Calculated properties

| Crystal | Theory | Remark | Energy relative to the fluorite structure [meV/atom] |
|---|---|---|---|
| tetragonal H2Ti | TPSS | doubtful: it includes the strain energy of another functional's geometry | -2.55 |